When a Bi dopant on an Al site in rhombohedral lanthanum aluminate is calculated with HSE06 hybrid DFT, the nearest-neighbour Bi–O distance, charge state +2 is 2.01 angstrom, the Bi displacement from the ideal lattice site, charge state +2 is 0.00 angstrom, the nearest-neighbour Bi–O distance, charge state 0 is 2.18 angstrom and the Bi displacement from the ideal lattice site, charge state 0 is 0.01 angstrom. When an ordered monolayer of the amine C18H39N (R-NH2 → RNH2*, R = octadecyl) on bare Al(111) substrate is calculated with r²SCAN+rVV10 on rev-vdW-DF2 geometries (remark: not checked against measurements; a thicker slab binds a little more weakly; a small difference, which magnifies errors), the reaction energy per additional molecule as coverage goes from 3.63 to 4.15 nm⁻² (negative if favourable) is -1.8 eV and the reaction energy per additional molecule as coverage goes from 4.15 to 4.84 nm⁻² (negative if favourable) is -1.5 eV. We ran HISS on Hf on Ga's site next to a vacancy of Ga in beta-Ga2O3 [C2/m] (on the Ga site with 4 O neighbours at a mean 1.84 Å and the Ga site with 4 O neighbours at a mean 1.84 Å, net spin 1 μB at charge -1 and 0 μB at charge -2, in a metastable form at charge -2) (remark: it has rearranged away from the named sites; one charge is never the lowest (negative U); the host also self-traps holes; such values missed their lab check) and found that its Eem for hole capture at q = -2 (vertical, if radiative) is 1.48 eV and its vertical hole photoionization energy of the defect in charge state -1 is 4.34 eV. We ran DD-PBE0 on HSE06 geometries on a F dopant on an O site neighboring a Ge dopant on a La site in A-lanthanum oxide (charge +1, spin 1/2, on the O site with 6 La at a mean 2.73 Å, about Cs symmetry, nucleus: O with 1 Ge at 1.93 Å and 3 La at 2.50 to 2.58 Å, 1.93 Å from the atom with the most spin, mean of 2 alike) (remark: this charge is never the stable one) and found that its isotropic hyperfine parameter a for ¹⁷O is -104 MHz, its A_dip(¹⁷O) (A∥ = A_iso + 2A_dip) is -20.5 MHz, its oxygen-17 quadrupole coupling constant (QCC) is -4.60 MHz and its local spin population from Voronoi analysis is 0.141 electrons. When an Al dopant on a Si site neighboring a F dopant on an O site in tetragonal hafnium silicate [#141] (charge 0, Cs symmetry, atom: the defect's Al, with 3 O and 1 F as neighbours) is calculated with r2SCAN meta-GGA, the ωE (stiffest axis, all other atoms clamped) is 700 cm^-1, the Einstein wavenumber along the intermediate principal axis (all other atoms fixed) is 544 cm^-1 and the ν̃_E (softest axis, all other atoms fixed) is 454 cm^-1. When Lu on Hf's site next to Zr on Hf's site in monoclinic HfO2 [P21/c] (charge +1, spin 1, about C1 symmetry, nucleus: O with 3 Hf at 2.04 to 2.17 Å, 2.61 Å from the atom with the most spin) is calculated with PBEsol on HSE06 geometries, the isotropic hyperfine parameter a for ¹⁷O is -4.65 MHz, the A_dip(¹⁷O) (A∥ = A_iso + 2A_dip) is -10.5 MHz, the oxygen-17 quadrupole coupling constant (QCC) is -2.04 MHz and the local spin population from Voronoi analysis is 0.136 electrons. When an N atom (in C4H13N2Si; bonded to 2 C and Si, and to Ti of the surface) of the adsorbed product of the step SiH(NMe2)3 → SiH(NMe2)2* + NMe2* on clean TiN(100) surface (adsorbate coverage of 0.86 per nm²) is calculated with r²SCAN on r²SCAN+rVV10 geometries (remark: the program warned about the relaxation's electronic state; the product may have lower forms), the Q_Bader of N (ground state) is -1.42 e. We ran HSE06 hybrid DFT on Ta interstitial migration in cubic boron arsenide (path: the lowest for long-range travel, charge +1) (remark: not checked against measurements) and found that its migration energy barrier is 3.14 eV, its ΔVm (> 0 if the migration barrier rises under compression) is 3.6 Å³, its minimum ∂Em/∂ε_biax over orientations, (001) plane, tensile strain positive is -173 meV/%, its biaxial strain sensitivity of the activation energy for migration, (001) plane, tension positive, signed maximum over orientations is 133 meV/%, its minimum strain derivative of the migration barrier over orientations, uniaxial stress along [110] (tensile strain positive) is -145 meV/% and its (∂Em/∂ε)_max over orientations, uniaxial stress along [110], tension positive is 97 meV/%.